DFT results

Within LDA on r2SCAN+rVV10 geometries, a free-standing (110) slab of tetragonal (P42/nmc) Hf$_{0.5}$Zr$_{0.5}$O$_{2}$ with 6 cation layers (indexed on a 3.6 × 3.6 × 5.2 Å cell, Hf and Zr in alternate planes, at -1.5% biaxial strain, bare) (remark: not checked against measurements; it may have no barrier to the lower form; only metastable) is found to have a surface energy per unit area (mean of both faces, relative to the equally strained crystal) of 2.11 J m⁻², an energy difference ΔE relative to the undeformed monoclinic (P21/c) bulk crystal of 633.5 meV per cation and an absolute vacuum-level difference between the two surfaces of 0.01 eV.

perovskite-phase SrTiO$_{3}$ with Ba occupying 1 of the Sr sites in 4 formula units ((110) film at 0% biaxial strain, space group Pm, pseudocubic axes a ≤ b, single domain at 0 K and fixed strain) was studied in DFT-LDA (remark: the same calculation in r2SCAN+rVV10 missed its lab check; functionals disagree over twofold along one direction; for one orientation of the dopants; the cell is polar, so this may be a frozen ferroelectric's response; its symmetry isn't settled; omits the quantum motion that keeps real SrTiO3 non-polar), where its lowest principal static k-value equals 247, its median eigenvalue of the static permittivity tensor ε$_{s}$ equals 468 and its static dielectric constant κ along the highest-permittivity principal axis equals 540.

CH$_{3}$NH(ads) → CH$_{2}$NH(ads) + H(ads) on NiAl(110) with mixed Al/Ni termination was studied in rev-vdW-DF2 (remark: this method missed its lab check), where its activation energy from the adsorbed reactant equals 1.04 eV.

Within r2SCAN+rVV10, wz-AlN with Zr and compensating vacancies on 12.5% and 4.17% of the cation lattice sites, respectively (stress-free, one quasi-random Al40Zr6N48 cell) is found to have a piezoelectrically stiffened longitudinal sound velocity along the c axis of 9.31 km s⁻¹.

Within LAK on r2SCAN geometries, a Ga atom (bonded to 4 O; 3.96 Å from the defect) at interstitial H (charge -1; as a hydroxyl; nearest metals Ga at 2.3 Å, Zn at 2.4 Å, In at 2.6 Å, Zn at 2.9 Å and In at 3.0 Å) in a-InGaZnO$_{4}$ (low density, 4.75 g/cc) (remark: such values missed their lab check; a learned potential made the glass; metals trap two of the electrons, and in HSE06 such forms are almost never as stable as charge +1) is found to have a ⁷¹Ga quadrupole coupling C_Q (eQV_zz/h) of 10.9 MHz.

Co(0001) slab with a SiH adsorbate layer (0.85 nm² cell) was studied in r2SCAN+rVV10//rev-vdW-DF2 (remark: not checked against measurements; lies above a mixture of thinner and denser layers in rev-vdW-DF2; its magnetic state may differ from rev-vdW-DF2's), where its average formation energy per adsorbate with respect to SiH$_{4}$ and H$_{2}$ gases, 4.7 adsorbates/nm² equals -1.05 eV, its average formation energy per adsorbate with respect to SiH$_{4}$ and H$_{2}$ gases, 7.1 adsorbates/nm² equals -1.10 eV, its average formation energy per adsorbate with respect to SiH$_{4}$ and H$_{2}$ gases, 10.6 adsorbates/nm² equals -1.03 eV and its average formation energy per adsorbate with respect to SiH$_{4}$ and H$_{2}$ gases, 16.5 adsorbates/nm² equals -0.51 eV.

one added water molecule (whole or as two hydroxyls) in amorphous In-Zn oxide (In:Zn = 5:1) (at a site beside a void where it rests at charge 0 as two hydroxyls, with O bonded to In at 2.25 Å, In at 2.33 Å, In at 2.36 Å, and O bonded to In at 2.18 Å, In at 2.28 Å, In at 2.35 Å, Fermi level at the conduction band minimum, against water vapour) was studied in r²SCAN (remark: a learned potential made the glass; not checked against measurements, and a related check on crystals missed; without dispersion; one site in one model), where its formation energy in charge state 0 equals -1.72 eV.

the gas-phase dissociative ionization e⁻ + SnMeF → SnMe + F⁺ + 2 e⁻ was studied in PBE0-D3(BJ)//ωB97X-D3(BJ) (remark: not checked against measurements), where its E$_{th}$ (thermochemical, 0 K) equals 22.39 eV.

Within r2SCAN with HSE06 band edges, $\mathrm{Ge_{La}}$ in hexagonal La$_{2}$O$_{3}$ (remark: r2SCAN misplaces the host's 4f levels; the host's gap may be too narrow; this method missed its lab check) is found to have a trap level E$_{t}$ − E$_{v}$ (+/−) of 3.24 eV and a trap depth E$_{c}$ − E$_{t}$ (+/−) of 2.05 eV.

An O atom (bonded to 1 In and 3 Zn; 3.64 Å from the defect) at an O vacancy (charge +2; the missing O was bonded to 1 Ga and 3 Zn; nearest metals Zn at 2.1 Å, Ga at 2.3 Å, Zn at 2.5 Å, Zn at 2.6 Å and Zn at 3.1 Å) in a-InGaZnO (In:Ga:Zn = 1:3:6) was studied in r²SCAN (remark: not checked against measurements; a learned potential made the glass; includes a lasting rearrangement of the glass; without the cell's charged background, about 0.2 eV higher per unit of positive charge; with the core hole its sign may differ), where its O 1s BE shift (initial state only) vs. mean O BE of the defect-free film equals -0.22 eV and its initial-state ΔBE(O 1s) vs. the same atom without the defect equals 0.29 eV.

a-Ga$_{2}$O$_{3}$ containing one excess H2O as molecular water or two hydroxyls (at a site beside a void where it rests at charge 0 as two hydroxyls, with O bonded to Ga at 1.92 Å, Ga at 1.94 Å, and O bonded to Ga at 1.88 Å, Ga at 1.95 Å) was studied in DD-PBE0 (remark: a learned potential made the glass; not checked against measurements, and a related check on crystals missed; one site in one model), where its relative energy of the two-OH form (intact molecule taken as zero) equals -0.74 eV.

Within r2SCAN ΔSCF on HSE06 geometries, an Al atom (bonded to 3 N at 1.89 to 1.98 Å and 1 Ga at 2.68 Å; 1.8 Å from the defect's centre; 6.2 Å into the Al0.25Ga0.75N from the interface at the Ga face (0001) of Al0.25Ga0.75N) at an N vacancy (charge -1; 6.1 Å into the Al0.25Ga0.75N from the interface at the N face (000-1) of Al0.25Ga0.75N) in a stack of Al$_{2}$O$_{3}$ on (0001)-oriented Al$_{0.25}$Ga$_{0.75}$N (remark: atoms' shifts narrowly missed their lab check; one small model of the interface; the glass has partly ordered; the frozen core made Al's shifts 12% off in test molecules) is found to have an Al 2p binding energy minus its average over interior sites of the Al$_{0.25}$Ga$_{0.75}$N without the defect of -0.65 eV.

GeH$_{4}$ adsorbed on clean Ge(100)-(2×2), primitive cell, buckled dimers (coverage 0.78 per nm², intact) was studied in r2SCAN+rVV10 (remark: at best metastable, as a reacted form is lower in r2SCAN+rVV10), where its shortest H(adsorbate)-Ge(surface) bond length equals 1.96 Å and its largest Δd(Ge-H) on adsorption equals 0.070 Å.

The reaction MoO2Cl2 → MoO2Cl2* (between the inhibitors) at a full inhibitor layer of acetylacetone (enol) (bound by Hacac → C5H7O2* + ½ H2; 2.7 per nm²) on W(110) (clean surface) (1.48 nm² cell) was studied in r2SCAN+rVV10 (remark: not checked against measurements; the top may be a constrained point on the way into the layer), where its apparent activation energy relative to the separated reactants equals -0.27 eV and its surface reaction barrier starting from the adsorbed state equals 0.37 eV.

The reaction [C7H5O2]* + Ru(tmm)(CO)3 → [C7H5O2]Ru(tmm)(CO)2* + CO (Ru(tmm)(CO)3 = tricarbonyl(trimethylenemethane)ruthenium) at a full inhibitor layer of benzoic acid (bound by PhCOOH + NH2* → C7H5O2* + NH3; 4.3 per nm²) on NH$_{2}$/NH-terminated amorphous Si$_{3}$N$_{4}$ (4.3 NH$_{2}$/nm², 4.3 NH/nm²) (1.16 nm² cell) was studied in r2SCAN+rVV10 (remark: not checked against measurements; from a constrained structure, not a true saddle; its edge-sharing tetrahedra may be unusually reactive; one patch of a glass that a learned potential made; the slab has a lower form), where its apparent activation energy relative to the separated reactants equals 4.99 eV and its surface reaction barrier starting from the adsorbed state equals 5.48 eV.

Within r2SCAN with semicore states, an O atom (bonded to 1 In and 2 Ga at 1.81 to 2.13 Å) in amorphous In-Ga-Zn oxide (In:Ga:Zn = 2:2:1) (defect-free, quenched sample 6) (remark: such values missed their lab check; a learned potential made the glass) is found to have an electric quadrupole coupling constant C_Q of the O-17 nucleus of 5.42 MHz.

Within DD-RSH-CAM, $\mathrm{B_{Al}}$ in ordered In$_{0.125}$Al$_{0.875}$N (#8) (an ordered alloy, on the 4b site with 4 N neighbours at a mean 1.89 Å) is found to have a minimum B–N interatomic distance in charge state +4 of 1.44 Å, a B displacement from the ideal lattice site, charge state +4 of 0.56 Å, a minimum B–N interatomic distance in charge state +3 of 1.46 Å, a B displacement from the ideal lattice site, charge state +3 of 0.51 Å, a minimum B–N interatomic distance in charge state +1 of 1.50 Å and a B displacement from the ideal lattice site, charge state +1 of 0.57 Å.

Within ωB97X-D3(BJ), the transition state of the gas-phase reaction Ru(EtCp)(dmpd) + Si(OH)4 → Ru(OSi(OH)3)(EtCp) + Hdmpd (singlet path; second reactant: a molecular model of a silanol, in a model with no Si-H; surface modeled: silica; Hdmpd: 2,4-dimethyl-1,3-pentadiene, dmpd: 2,4-dimethylpentadienyl) is found to have a forming H–C bond length of 1.38 Å and a Mayer bond order (MBO) of the H–C bond being formed of 0.56.

CF$_{2}$ adsorbed on a freestanding MoS$_{2}$ monolayer with one S vacancy per 16 top-layer S sites (coverage 0.72 per nm², intact) was studied in RPBE-D3//r2SCAN+rVV10 (remark: not checked against measurements), where its E$_{ads}$ (negative for stable adsorption) equals -1.07 eV.

one Co atom on free-standing monolayer 1T-PtS2 with two S vacancies, one in each face and as close as they can be was studied in rev-vdW-DF2 on r2SCAN+rVV10 geometries (remark: the same calculation in r2SCAN+rVV10 missed its lab check; the saddle is unconfirmed; the empty opening is metastable), where its ΔE$_{TS}$ for atom permeation, referenced to the gas-phase atom equals -3.21 eV and its energy of the penetration transition state referenced to the adatom on the pristine sheet equals -0.83 eV.

Within PBEsol ΔSCF on r2SCAN+rVV10 geometries, a Cl atom (in Cl5Si2; bonded to Si, and to Al of the surface; Cl-Si 2.20 Å, Cl-surface Al 2.51 Å; one of 2 alike) of reacted Si2Cl6 (split into Cl5Si2 (on Al and O) and Cl (on Al)) on bare α-Al2O3(0001) (coverage 0.73 per nm²) (remark: its lab check passed, but had no case like this; other products may be lower) is found to have a Cl 2p3/2 core-electron binding energy (CEBE) from the adsorbate-free substrate's vacuum level on a scale anchored to one measured line of 204.34 eV.

SnCl$_{4}$ on bare C54-phase TiSi$_{2}$(001) (coverage 0.64 per nm², intact) was studied in rev-vdW-DF2 (remark: partly dissociated, with a bond stretched by over 18%; the thin slab distorts; the surface is metastable, as it has a lower form; at best metastable, as a reacted form is lower in r2SCAN+rVV10), where its shortest Cl(adsorbate)-Ti(surface) bond length equals 2.37 Å.

polar orthorhombic (Pca21) ZrO$_{2}$ with Ga on 6.25% of the cation sites and compensating vacancies on 1.56% of the O sites ((111) film at 0% biaxial strain, one quasi-random Zr30Ga2O63 cell, single domain, axis 1 the long one and 3 along the polarization as counted from fluorite) was studied in r2SCAN+rVV10 (remark: not checked against measurements), where its piezoelectric modulus e$_{33}$ equals -1.41 C/m2, its piezoelectric modulus e$_{31}$ equals -1.30 C/m2, its piezoelectric modulus e$_{32}$ equals -2.02 C/m2, its piezoelectric modulus e$_{15}$ equals -0.20 C/m2 and its piezoelectric modulus e$_{24}$ equals 0.99 C/m2.

an intermediate of the gas-phase ligand exchange Ir(acac)(CO)2 + SiH2Cl2 → IrH(CO)2 + SiHCl2OC(CH3)(CHC(CH3)(O)) (singlet, whose only reacting bonds are the old Ir-O and the new Ir-H, off the path; acac: acetylacetonate) was studied in ωB97M-V//ωB97X-D3(BJ) (remark: not checked against measurements), where its H$_{rel}$ (298 K, separated reactants as zero) equals -58.6 kJ/mol.

Within HSE, polar orthorhombic (Pca21) ZrO$_{2}$ with Fe on 18.8% of the cation sites and compensating vacancies on 4.69% of the O sites (stress-free, one quasi-random Zr26Fe6O61 cell) is found to have an average clamped static dielectric constant of 27.5, a clamped static relative permittivity along a (long axis) of 21.3, an ε$_{22}$(0), electronic plus ionic, at fixed strain of 27.2 and a clamped static relative permittivity along the polar axis c of 33.9.

the gas-phase dissociative ionization e⁻ + n-C4F9 → CF3CF2CF2CF + F⁺ + 2 e⁻ (parent molecule: nonafluorobutyl radical) was studied in B2GP-PLYP-D3(BJ)//ωB97X-D3(BJ) (remark: not checked against measurements), where its E$_{th}$ (thermochemical, 0 K) equals 22.15 eV.

An O atom (neighbours In at 2.10 Å (which has 6 O), In at 2.12 Å (5 O), In at 2.14 Å (6 O)) in amorphous In-Ga-Zn oxide (In:Ga:Zn = 3:1:1) (defect-free, quenched sample 3) was studied in r2SCAN ΔSCF (remark: not checked against measurements; a learned potential made the glass), where its ΔE$_{B}$(O 1s) with respect to the pristine-film O average equals -0.36 eV.

A Br atom (in Br3Hf; bonded to Hf, and to Hf of the surface; Br-Hf 2.66 Å, Br-surface Hf 2.87 Å) of the adsorbed product of the step O-H* + HfBr4 → O-HfBr3* + HBr on hydroxylated monoclinic HfO2(-111), with 2.3 terminal OH and 2.3 bridging OH per nm² (coverage 0.76 per nm²) was studied in r2SCAN+rVV10 (remark: the product may have lower forms), where its z − z(top heavy atom of the adsorbate-free surface) equals 1.1 Å.

the transition state of the gas-phase abstraction Cu(iPr-amd) + CH3 → Cu(CH3CH(CH3)NC(CH2)NCH(CH3)CH3) + CH4 (doublet path; iPr-amd: N,N'-diisopropylacetamidinate) was studied in ωB97X-D3(BJ), where its modulus of the imaginary frequency ω‡ equals 1752 cm^-1, its sum of Hirshfeld atomic charges Σq over the fragment from reactant 1 equals -0.01 e and its α minus β electron population on the first reactant's atoms equals 0.47.

Within RPBE//rev-vdW-DF2, SiFCH3* → SiCH3* + F* on Mo(110) is found to have an activation energy from the adsorbed reactant of 0.10 eV.

Within scalar-relativistic CCSD(T), an isolated system of one neutral carbon atom and one neutral bismuth atom (lowest electronic state found, relative to the separate atoms) (remark: not checked against measurements; lacks spin-orbit coupling, which matters here) is found to have an interaction energy at a separation of 0.8 Å of 170.5 eV, an interaction energy at a separation of 0.9 Å of 107.0 eV, an interaction energy at a separation of 1 Å of 67.90 eV, an interaction energy at a separation of 1.1 Å of 42.75 eV, an interaction energy at a separation of 1.2 Å of 26.14 eV and an interaction energy at a separation of 1.3 Å of 15.09 eV.

Within HSE, $\mathrm{F_{i}}$ in sinoite (Si$_{2}$ON$_{2}$) (remark: a lower state may be missing; the host's gap may be too narrow; this method missed its lab check) is found to have a trap level E$_{t}$ − E$_{v}$ (+/−) of 1.07 eV and a trap depth E$_{c}$ − E$_{t}$ (+/−) of 5.53 eV.